| Crystal | Symmetry | Case | Functional | Result |
|---|---|---|---|---|
| Mg2Cd5STe6 | Cm | uniaxial [010] strain of +2%, laterally clamped | r2SCAN | mean electron effective mass 0.14 electron masses |
| intermetallic Sr3Bi2 | R-3c | - | PET-MAD-S 1.6 (machine-learned potential) | shear modulus (Hill average) 13.56 GPa; Young's modulus (Hill average) 34.83 GPa; energy relative to the R-3 structure 89.27 meV/atom; Poisson's ratio (Hill average) 0.284; longitudinal speed of sound in a polycrystal 3.016 km/s; transverse speed of sound in a polycrystal 1.656 km/s |
| CaZn2O3 | Pmmn | - | PET-OMat-S (machine-learned potential) | elastic Debye temperature 462.9 K |
| Cu2Te (copper telluride) | P4/nmm | - | HSE06+D3(BJ) | volume 16.4 Å³ per atom |
| intermetallic Ti6IrGa2 | P-62m | - | PBEsol | volume 16.0 Å³ per atom |
| CdHgBeTe3 (cadmium mercury beryllium telluride) | I4mm | pressurized to 1 GPa | r2SCAN | density of states within about 0.2 eV of the Fermi level 0.371 states/eV per atom |
| orthorhombic CaZrO3 | - | +1.6% axial strain in the [010] direction | WC | energy relative to the unstrained cell 2.378 meV/atom; uniaxial stress, positive in tension 3.765 GPa |
| WCoSi | F-43m | - | PBEsol | density 10.79 g/cm³; mean distance to the nearest neighbour 2.383 Å; lattice constant a 5.503 Å; mean distance from the W site to its 4 nearest neighbours 2.383 Å |
| AgHBr2 | I4/mcm | - | PBEsol | formation energy -0.31 eV per atom |
| PbWS2Se2 | C2/m | - | HLE17 | density of states within about 0.2 eV of the Fermi level 0.413 states/eV per atom |
| intermetallic Ni2Ag2In5Bi | P3m1 | pressurized to 0.5 GPa | LDA | volume 20.0 Å³ per atom |
| Ba2LaRuO6 (barium lanthanum ruthenium oxide) | R-3 | +3% axial strain in the [0001] direction | PBE0 | net magnetic moment 0.30 μB per atom |
| HfSnO4 (hafnium tin oxide) | Cmmm | - | GLLB-SC | calculated smallest direct gap 4.987 eV |
| intermetallic FeNi9Zn2 | P4/mmm | biaxial ε_∥ = -2%, (001) plane | PBEsol | density of states within about 0.4 eV of the Fermi level 1.061 states/eV per atom; spin polarisation near the Fermi level -30.25 %; largest spin moment on one atom 2.599 μB; energy relative to the unstrained cell 6.746 meV/atom; mean in-plane stress, positive in tension -5.306 GPa |
| intermetallic Nb2RuAg3 | P6_3/mmc | - | WC | density of states within about 0.4 eV of the Fermi level 1.051 states/eV per atom |
| intermetallic V2CrTi | P4/mmm | - | MS-B86bl | density of states within about 0.2 eV of the Fermi level 1.662 states/eV per atom; mean Fermi velocity 3.414 10⁵ m/s |